Relaxed structures from a DFT study of these cases:
- bis(ethylcyclopentadienyl)ruthenium adsorbed on bare Cu(110)
- the reaction Ru(EtCp)2 → C14H17Ru* + H* (by C-H scission; Ru(EtCp)2 = bis(ethylcyclopentadienyl)ruthenium) on bare Cu(110)
- the reaction Ru(EtCp)2 → Ru(EtCp)* + EtCp* (Ru(EtCp)2 = bis(ethylcyclopentadienyl)ruthenium) on bare Cu(110)

They can include metastable forms and reference structures, such as a clean host or a free molecule. Learned potentials proposed many of the starting structures, and made any amorphous part.

A slab (C14Cu72H18Ru), relaxed in r2SCAN+rVV10 with the first 24 atoms held:
105
Lattice="10.07 0 0 0 10.6809 0 0 0 27.5" pbc="T T F"
Cu 1.259 1.78 6
Cu 3.776 1.78 6
Cu 6.294 1.78 6
Cu 8.811 1.78 6
Cu 1.259 5.34 6
Cu 3.776 5.34 6
Cu 6.294 5.34 6
Cu 8.811 5.34 6
Cu 1.259 8.901 6
Cu 3.776 8.901 6
Cu 6.294 8.901 6
Cu 8.811 8.901 6
Cu 0 0 7.259
Cu 2.518 0 7.259
Cu 5.035 0 7.259
Cu 7.552 0 7.259
Cu 0 3.56 7.259
Cu 2.518 3.56 7.259
Cu 5.035 3.56 7.259
Cu 7.552 3.56 7.259
Cu 0 7.121 7.259
Cu 2.518 7.121 7.259
Cu 5.035 7.121 7.259
Cu 7.552 7.121 7.259
Cu 1.254 1.784 8.499
Cu 3.776 1.788 8.509
Cu 6.299 1.784 8.497
Cu 8.811 1.773 8.465
Cu 1.253 5.346 8.515
Cu 3.776 5.349 8.52
Cu 6.3 5.345 8.514
Cu 8.812 5.356 8.519
Cu 1.26 8.892 8.529
Cu 3.777 8.89 8.5
Cu 6.292 8.892 8.534
Cu 8.81 8.893 8.525
Cu 2.513 3.581 9.747
Cu 5.038 3.58 9.746
Cu 2.514 0 9.753
Cu 5.039 0.003 9.753
Cu 7.559 3.58 9.783
Cu 10.068 3.58 9.778
Cu 2.502 7.107 9.771
Cu 5.052 7.105 9.772
Cu 7.553 7.124 9.784
Cu 10.069 7.124 9.783
Cu 0.008 10.659 9.779
Cu 7.544 10.658 9.784
Cu 8.812 1.789 10.898
Cu 1.282 1.789 10.994
Cu 3.773 1.795 11.031
Cu 6.277 1.8 10.989
Cu 3.779 8.894 10.966
Cu 1.239 5.315 11.098
Cu 3.777 5.341 11.072
Cu 6.318 5.308 11.09
Cu 8.812 5.291 11.107
Cu 1.255 8.926 11.136
Cu 8.81 8.935 11.116
Cu 6.293 8.93 11.151
Cu 2.525 0.041 12.224
Cu 5.033 0.07 12.216
Cu 10.057 0.126 12.248
Cu 2.532 3.553 12.191
Cu 5.018 3.55 12.187
Cu 2.513 7.1 12.236
Cu 5.056 7.083 12.239
Cu 7.567 7.113 12.209
Cu 10.054 7.11 12.209
Cu 7.561 0.132 12.256
Cu 0.013 3.442 12.284
Cu 7.543 3.446 12.304
Ru 3.819 8.921 13.444
C 8.061 1.046 14.196
C 9.484 1.089 14.181
H 9.212 5.356 14.238
C 7.587 2.393 14.316
C 9.887 2.458 14.273
H 0.061 0.238 14.404
H 7.471 0.162 14.444
C 8.709 3.267 14.407
H 6.699 5.277 14.382
H 0.816 2.779 14.548
H 6.565 2.659 14.555
H 0.62 8.439 14.757
C 8.712 4.679 14.944
H 1.33 6.846 14.912
H 4.969 0.236 15.291
C 7.334 5.234 15.274
H 4.032 6.648 15.292
C 3.93 7.723 15.274
C 2.687 8.44 15.253
H 6.054 8.441 15.255
C 4.999 8.673 15.26
C 3.006 9.84 15.264
C 4.426 9.984 15.269
H 2.29 10.648 15.29
C 1.319 7.847 15.358
H 7.421 6.25 15.665
H 9.333 4.679 15.848
H 6.825 4.625 16.026
C 0.833 7.769 16.807
H 9.904 7.331 16.854
H 0.789 8.763 17.258
H 1.503 7.156 17.413
